Simulation summary

## La3CSb (Pm-3m)
PET-MAD-S 1.6 (machine-learned potential) results
remark: without LO-TO splitting
ω_max(Γ): 203 cm^-1

## zinc blende GaN, +2.4% biaxial strain in the (110) plane, other dimensions held
GFN1-xTB (tight binding) results
elastic strain energy: 10.32 meV/atom
mean in-plane normal stress in the tension-positive convention: 5.011 GPa